- monoclinic S4SeTi in P2/m, -2.4% biaxial strain in the (100) plane: r²SCAN+D3(BJ) volume 19.6 Å³/atom
- B5SbAs4 in R3m: DFT-PBEsol calculated min. direct gap 1.667 eV
- cubic Bi2O7Si2 in Fd-3m: DFT-PBEsol (remark: doubtful) reciprocal of the direction-averaged inverse hole effective mass 2.551 m₀
- tetragonal CoCr8Fe3O16 in P-4m2: PBE+U volume 11.1 Å³/atom
- tetragonal CoPdZn6 in P4/mmm, at 20 GPa: PBEsol+DMFT largest paramagnetic-state d-shell local moment at long times 0.210 μB, largest instantaneous d-shell moment m_inst 1.258 μB, m*/m_band 1.242
- kesterite-type Cu2GeTe4Zn, at 1.5 GPa: DFT-r2SCAN volume 26.5 Å³/atom
- cubic perovskite cesium cadmium fluoride in Pm-3m: DFT-HSE06 calculated min. direct gap 6.513 eV, median optical transition energy 15.02 eV
- tetragonal Ni2PtTa in P4/mmm: BLYP N(E) within ~0.2 eV of E_F 1.443 states/eV per atom, average Fermi velocity 1.743 10⁵ m/s
- ordered Hf0.8Zr0.2Se2, 2D sheet: GLLB-SC calculated min. direct gap 2.074 eV
- Mg2PdAl in P63/mmc: PET-OMat-S (machine-learned potential) shear modulus (VRH average) 42.99 GPa, Hill-averaged Young's modulus 108.4 GPa, elastic tensor component C11 146.3 GPa, elastic tensor component C12 64.40 GPa, elastic tensor component C13 39.14 GPa, elastic tensor component C33 113.6 GPa
- MnRh2In in P4/mmm: DFT-HSE06 volume 15.4 Å³/atom
- NaTaO2 in P63/mmc: rMGGAC CBM effective mass 1.18 m₀
- triclinic C16H10ZnN4O2 in P-1, +2.4% uniaxial strain along [100], other dimensions held: rVV10 total energy per atom referenced to zero strain 0.276 meV/atom, tension-positive uniaxial stress 0.370 GPa
- tetragonal IrMn in P4/mmm, +1% biaxial strain in the (001) plane: DFT-HSE06 calculated band gap 0.00 eV
- cubic Hf3Pt in Pm-3n: DFT-r2SCAN N(E) within ~0.2 eV of E_F 1.060 states/eV per atom
- B2PAs in R3m, +1.2% biaxial strain in the (10-10) plane: MACE-MPA-0 (machine-learned potential) volume 12.9 Å³/atom